Crystal  Symmetry  Case  Theory  Remark  Result
FePt2Pd  Pmmm  -  EAM (force field)  without LO-TO splitting  highest zone-center phonon 215 cm⁻¹
TaMnPtRh  I-4m2  -  PET-OMat-S (machine-learned potential)  -  formation energy -0.52 eV per atom
Co4Cu3  R-3m  -  EAM (force field)  -  elastic constant C44 49.00 GPa; Poisson's ratio (Hill average) 0.320; longitudinal speed of sound in a polycrystal 5.019 km/s; transverse speed of sound in a polycrystal 2.580 km/s; elastic Debye temperature 381.8 K
Pb2ZnO3  P-3m1  -  PBEsol+D3(BJ)  -  volume 14.1 Å³ per atom
CaSb  P63/mmc  ε_biax = +4.5% in the (0001) plane  SG4  doubtful: the k-mesh, or the interpolation on it, may be too coarse  energy relative to the unstrained cell 31.57 meV/atom; mean in-plane stress, positive in tension 3.151 GPa
GaAl3B2N6  P3m1  -  PET-OMat-S (machine-learned potential)  -  shear modulus (Hill average) 101.5 GPa; Young's modulus (Hill average) 263.4 GPa; elastic constant C11 333.6 GPa; elastic constant C12 181.1 GPa; elastic constant C13 99.22 GPa; elastic constant C33 534.6 GPa
La2Ir3CuGa4  P-4m2  +2% biaxial strain in the (110) plane  HSE06  -  density of states within about 0.2 eV of the Fermi level 0.559 states/eV per atom; energy relative to the unstrained cell 3.776 meV/atom; mean in-plane stress, positive in tension 1.432 GPa
Ca2AlBiO6  Fm-3m  -  MACE-MPA-0 (machine-learned potential)  -  formation energy -2.29 eV per atom
PbNiBiF  P4/nmm  +1.5% uniaxial strain along [001], other dimensions held  r²SCAN  doubtful: the k-mesh, or the interpolation on it, may be too coarse  density of states within about 0.2 eV of the Fermi level 0.600 states/eV per atom
HfTi2Zn2Al2  Cm  Cm atomic arrangement with 70% mixed pairs  SevenNet-0 (machine-learned potential)  -  bulk modulus 105 GPa
Hg2Zn3Te5  I-4m2  ε_biax = +1.5% in the (001) plane  r²SCAN  -  strain normal to the (001) plane -1.856 %
MgZr4N5  Immm  -  HSE06  -  density of states within about 0.2 eV of the Fermi level 0.203 states/eV per atom
La2CrCu3P4  P-4m2  at the lattice parameters of La2CrIr3P4  r²SCAN  -  spin polarisation near the Fermi level -8.70 %; largest spin moment on one atom 3.820 μB
Al2Si4Se11  P-1  -  SevenNet-l3i5+D3(BJ) (machine-learned potential)  -  shear modulus (Hill average) 11.31 GPa; Young's modulus (Hill average) 28.21 GPa; Poisson's ratio (Hill average) 0.247
Sr2Pt3LiAs4  P-4m2  -  r2SCAN+SOC  -  density of states within about 0.2 eV of the Fermi level 0.374 states/eV per atom
Hf4GaS8  F-43m  -  GGA-PBEsol  -  formation energy -1.44 eV per atom
Hg3Pb2S2Te3  Cm  -  WC  -  hole mass (harmonic mean over directions) 0.406 m_e
Pt10PbSi  Pmmm  -  GGA-PBEsol  -  bulk modulus 242 GPa
RuVMo2N2  Amm2  -  MACE-MPA-0 (machine-learned potential)  -  formation energy -0.29 eV per atom
Ti2FeAuCo2Al2  P-4m2  ε_biax = +0.75% in the (001) plane  GGA-PBEsol  -  volume 13.1 Å³ per atom
Hf2ZrNbO8  P-42m  -  LAK  -  density of states within about 0.4 eV of the Fermi level 0.403 states/eV per atom
Mg4ZnHgAs4  P3m1  [0001] axis strained by -4.5%, remaining dimensions unchanged  HSE06  -  onset of strong absorption (10 per μm) 2.021 eV; reflectance at 589 nm 38.00 %; refractive index at 589 nm 4.123; extinction coefficient at 589 nm 0.594; refractive index at 193 nm 1.379; extinction coefficient at 193 nm 2.674
Y4FeRuCo2  Pm  -0.75% biaxial strain in the (010) plane  GGA-PBEsol  -  density of states within about 0.2 eV of the Fermi level 0.968 states/eV per atom; spin polarisation near the Fermi level -31.92 %; largest spin moment on one atom 1.269 μB; energy relative to the unstrained cell 0.883 meV/atom; mean in-plane stress, positive in tension -0.961 GPa
Cr4Al11  P-1  at 8 gigapascals  SOGGA  doubtful: the cells may differ in a second way, such as a distortion that only some of them made, so their differences needn't come from the stated change  density of states within about 0.4 eV of the Fermi level 0.518 states/eV per atom; largest spin moment on one atom 0.000 μB